First-principles data

ordered Na0.25K0.75Br (space group Cmmm) by r2SCAN meta-GGA -> average volume per atom 33.7 Å^3/atom
ZrTi2O (space group Cmmm) by SevenNet-l3i5 (machine-learned potential) -> formation energy per atom -1.45 eV/atom
ordered ZnSn0.5Ge0.5P2 (space group I-4) by DFT (PBEsol) (remark: without LO-TO splitting) -> highest-frequency Γ mode without LO–TO splitting 367 1/cm
Zr2Co2Cu (space group Immm) by vdW-DF3-opt2 -> DOS within ~0.2 eV of EF 0.920 states/eV per atom
In4Pb (space group C2/m) by r2SCAN meta-GGA -> DOS within ~0.4 eV of EF 0.438 states/eV per atom, Γ-point frequency of the computational cell's topmost phonon branch 105.3 1/cm
C3 Hf1 Nb1 Ti1 (space group I4mm) by r2SCAN meta-GGA -> formation energy per atom -0.95 eV/atom
ordered Hf0.5Zr0.5GeO4 (space group Cm) by r2SCAN+SOC -> average volume per atom 12.2 Å^3/atom
As3 In6 P1 Sb2 (space group P3m1) by DFT (PBEsol) -> bulk modulus B0 51 GPa
Bi2 S3 (space group P21/m), keeping the Bi2Se3 lattice by r2SCAN meta-GGA (remark: without LO-TO splitting) -> highest-frequency Γ mode without LO–TO splitting 268 1/cm
Cd1 Mg2 Se3 (space group Cc) by DFT (PBEsol) -> formation energy per atom -1.00 eV/atom
Hf1 O4 Sn1 (space group C2/c), (100) plane strained biaxially by +1.5% by r2SCAN meta-GGA -> maximum first-shell O–neighbour separation r_max 2.232 Å, ε⊥ (normal to the (100) plane) -0.819 %
LuInB2O6 (space group R-3) by DFT-LDA -> average electron effective mass 0.57 m_e
Co2NiAl (space group P4/mmm), -3% uniaxial strain along [110] by HSE06 hybrid DFT -> average volume per atom 11.5 Å^3/atom
Ba1 S2 Zn1 (space group R-3m) by RS-DDH -> theoretical band gap 4.58 eV
FeNi2S4 (space group C2/m), on the lattice of FeNi2Se4 by PBEsol+DMFT -> largest persistent d-electron local moment in the paramagnet 2.804 Bohr magnetons, largest instantaneous d-shell magnetic moment 3.010 Bohr magnetons
Be3 Se2 Te4 Zn3 (space group P1) by r2SCAN+D3(BJ)-ATM+SOC -> average volume per atom 23.3 Å^3/atom
Ag4SiGeSe6 (space group Cm), on the lattice of Ag4SiGeS6 by HSE06 hybrid DFT -> theoretical band gap 0.63 eV
As1 Ni1 Y1 (space group P63/mmc) by r2SCAN meta-GGA -> cell parameter a 4.019 Å, lattice parameter c 7.774 Å, crystallographic density Dx 6.795 g/cm3, average nearest-neighbour interatomic distance 2.556 Å
Al2 Pt1 Ti6 (space group P-62m) by DFT (PBEsol) -> formation energy per atom -0.42 eV/atom
Sr4CdCuP2As2 (space group Pm) by DFT (PBEsol) -> formation energy per atom -0.80 eV/atom
Nb1 Rh7 (space group Fm-3m) by r2SCAN meta-GGA -> DOS within ~0.2 eV of EF 0.956 states/eV per atom
Al1 As1 Bi1 In1 (space group Pmm2) by HSE06 hybrid DFT -> bulk modulus B0 51 GPa
C1 Ge2 Pb3 (space group I-4m2) by HSE06 hybrid DFT -> elastic constant C33 77.92 GPa, elastic constant C44 33.87 GPa, Poisson's ratio (Hill) 0.284, vL (polycrystal) 3.333 km s⁻¹, speed of sound (shear waves, polycrystal) 1.831 km s⁻¹, θD^el 202.8 K
Cd2STe (space group P-4m2), +3.6% uniaxial strain along [100] by r2SCAN meta-GGA -> theoretical direct gap Eg,dir 0.880 eV
Mg1 Pb3 Se2 Te2 (space group R3m), (10-10) plane strained biaxially by +2%, remaining dimensions unchanged by DFT (PBEsol) -> theoretical band gap 0.43 eV
L21 ZrPd2Al, (001) plane strained biaxially by +1% by SCAN -> average volume per atom 16.4 Å^3/atom
rhombohedral Al4C3 (space group R-3m), -0.75% biaxial strain in the (11-20) plane by PET-OMAD-S (machine-learned potential) -> strain energy Es 1.390 meV per atom, avg. in-plane stress (+ = tension) -2.567 GPa
CoZnSi (space group P21/m), on the lattice of CoAlSi by r2SCAN meta-GGA -> DOS within ~0.2 eV of EF 0.413 states/eV per atom, orientationally averaged unscreened plasma frequency 3.809 eV, orientation-averaged ρλ product 15.19 10⁻¹⁶ Ω m²
In4 O1 S1 Te4 (space group Imm2) by r2SCAN meta-GGA (remark: doubtful: the cell and its end members may not have kept one structure) -> E_mix (ref. In2STe2 and In2OTe2, both I41md) 0.812 meV per atom
Al2 Ga1 In1 N3 Sb1 (space group Pm) by OFR2 -> formation energy per atom -0.47 eV/atom
Al3 As2 N1 (space group I-4m2), (001) plane strained biaxially by +4.5% by HSE06 hybrid DFT -> theoretical direct gap Eg,dir 1.621 eV
Be1 Te2 Zn1 (space group P3m1) by DFT (PBEsol) -> bulk modulus B0 55 GPa